DFT results

Compound, Functional, Remark, "Eth (thermochemical, 0 K) [eV]"
gas-phase ion-pair formation e⁻ + SnMe3(iPr) → SnMe3⁻ + iPr⁺ + e⁻, PBE0-D3(BJ)//ωB97X-D3(BJ), not checked against measurements, 8.41
gas-phase ion-pair formation e⁻ + TaMe2 → TaMe⁺ + CH3⁻ + e⁻, ωB97M-V//ωB97X-D3(BJ), not checked against measurements, 10.00
the gas-phase dissociative ionization e⁻ + PCl2(NEt2) → PCl2⁺ + NEt2 + 2 e⁻, r2SCAN-D4//ωB97X-D3(BJ), not checked against measurements, 11.45
the gas-phase dissociative electron attachment e⁻ + WCpH2 → WH2⁻ + Cp, CCSD(T)//ωB97X-D3(BJ), not checked against measurements; a ground state's spin is unsure, 3.49